r²SCAN+rVV10 gives CaMgPBr in R-3m a nearest neighbours (Mg–P) of 2.56 Å and a nearest neighbours (Ca–Br) of 2.89 Å.

r²SCAN gives SrAlSn3 in I4mm a nearest neighbours (Al–Sn) of 2.71 Å and a nearest neighbours (Sr–Al) of 3.56 Å.

r²SCAN predicts that La3Rh7B2 in I4/mmm has a nearest neighbours (Rh–B) of 2.05 Å and a nearest neighbours (La–Rh) of 2.63 Å.

r²SCAN predicts that BaPdZnAs2 in I-4m2 has a nearest neighbours (Pd–As) of 2.55 Å, a nearest neighbours (Zn–As) of 2.55 Å and a nearest neighbours (Ba–As) of 3.44 Å.

r²SCAN gives ErPt2Si in Pnma a nearest neighbours (Pt–Si) of 2.46 Å and a nearest neighbours (Er–Si) of 2.93 Å.

r²SCAN+rVV10 predicts that CeGdH2Cl4 in P-6m2 has a nearest neighbours (Ce–H) of 2.24 Å, a nearest neighbours (Gd–H) of 2.24 Å, a nearest neighbours (Gd–Cl) of 2.83 Å and a nearest neighbours (Ce–Cl) of 2.88 Å.

r²SCAN+rVV10 predicts that NpOCl in R-3m has a nearest neighbours (Np–O) of 2.36 Å and a nearest neighbours (Np–Cl) of 2.89 Å.

r²SCAN+U gives NiCrAsO6 in P42nm a nearest neighbours (As–O) of 1.82 Å, a nearest neighbours (Cr–O) of 1.87 Å and a nearest neighbours (Ni–O) of 1.94 Å.

r²SCAN predicts that Ni2Zn3 in R-3m has a nearest neighbours (Ni–Zn) of 2.45 Å.

r²SCAN predicts that K2Li2PuS4 in C2/m has a nearest neighbours (Li–S) of 2.41 Å, a nearest neighbours (Pu–S) of 2.70 Å and a nearest neighbours (K–S) of 3.28 Å.

r²SCAN+rVV10 gives Te3Se in Cmmm a nearest neighbours (Te–Se) of 3.06 Å.

r²SCAN gives Ti6Ni5Rh in C2/m a nearest neighbours (Ti–Ni) of 2.50 Å and a nearest neighbours (Ti–Rh) of 2.63 Å.

r²SCAN+rVV10 predicts that CsPrTiSe4 in P21/m has a nearest neighbours (Ti–Se) of 2.35 Å, a nearest neighbours (Pr–Se) of 3.03 Å and a nearest neighbours (Cs–Se) of 3.53 Å.

r²SCAN predicts that Ti2PdPt9 in P4/mmm has a nearest neighbours (Ti–Pt) of 2.67 Å, a nearest neighbours (Pt–Pt) of 2.74 Å and a nearest neighbours (Pd–Pt) of 2.77 Å.

r²SCAN+U predicts that Cu2Cr2O7 in C2/c has a nearest neighbours (Cr–O) of 1.63 Å and a nearest neighbours (Cu–O) of 1.92 Å.

r²SCAN+rVV10 predicts that C8H16Br4S2Te in P21/c has a nearest neighbours (C–H) of 1.09 Å, a nearest neighbours (C–S) of 1.83 Å and a nearest neighbours (Te–Br) of 2.70 Å.

r²SCAN+rVV10 predicts that Rb2SbBrCl6 in P-1 has a nearest neighbours (Sb–Cl) of 2.40 Å, a nearest neighbours (Rb–Cl) of 3.18 Å and a nearest neighbours (Br–Cl) of 3.34 Å.

r²SCAN gives Co4AgAl5 in P4/mmm a nearest neighbours (Co–Al) of 2.43 Å and a nearest neighbours (Ag–Al) of 2.83 Å.

r²SCAN+U predicts that FrCuNiF6 in Imma has a nearest neighbours (Cu–F) of 1.89 Å, a nearest neighbours (Ni–F) of 1.96 Å and a nearest neighbours (Fr–F) of 3.11 Å.

r²SCAN+rVV10 gives Cs2AuI4 in P4/mmm a nearest neighbours (Au–I) of 2.77 Å and a nearest neighbours (Cs–I) of 3.86 Å.

r²SCAN predicts that CaCr2As2 in I4/mmm has a nearest neighbours (Cr–As) of 2.51 Å and a nearest neighbours (Ca–As) of 3.22 Å.

r²SCAN+rVV10 predicts that Au3Se5 in P1 has a nearest neighbours (Se–Se) of 2.36 Å and a nearest neighbours (Au–Se) of 2.42 Å.

r²SCAN predicts that Ti2Ta8Ru in C2/m has a nearest neighbours (Ta–Ru) of 2.75 Å and a nearest neighbours (Ti–Ta) of 2.79 Å.

r²SCAN+rVV10 gives SnS2 in P63/mmc a nearest neighbours (Sn–S) of 2.57 Å.

r²SCAN gives YPdGe2 in R-3m a nearest neighbours (Pd–Ge) of 2.56 Å and a nearest neighbours (Y–Ge) of 2.94 Å.

r²SCAN+rVV10 gives CeAg3I2Br6 in C2/m a nearest neighbours (Ag–I) of 2.80 Å and a nearest neighbours (Ce–Br) of 2.80 Å.

r²SCAN+rVV10 gives C5H8AgBrN2 in C2/m a nearest neighbours (C–H) of 1.08 Å, a nearest neighbours (C–N) of 1.35 Å, a nearest neighbours (Ag–C) of 2.07 Å and a nearest neighbours (Ag–Br) of 2.48 Å.

r²SCAN gives ZrTiNi2 in P21/m a nearest neighbours (Ti–Ni) of 2.47 Å and a nearest neighbours (Zr–Ni) of 2.68 Å.

r²SCAN+U gives Ra2CrPaO6 in Fm-3m a nearest neighbours (Cr–O) of 2.04 Å, a nearest neighbours (Pa–O) of 2.18 Å and a nearest neighbours (Ra–O) of 2.99 Å.

r²SCAN gives CsGaH4 in Pnma a nearest neighbours (Ga–H) of 1.58 Å and a nearest neighbours (Cs–H) of 3.10 Å.

r²SCAN+rVV10 predicts that AgIn5Te8 in F-43m has a nearest neighbours (Ag–Te) of 2.75 Å and a nearest neighbours (In–Te) of 2.84 Å.

r²SCAN predicts that La3IrGa3Sn2 in P-62m has a nearest neighbours (Ir–Ga) of 2.76 Å, a nearest neighbours (La–Ir) of 2.93 Å and a nearest neighbours (Ga–Sn) of 3.09 Å.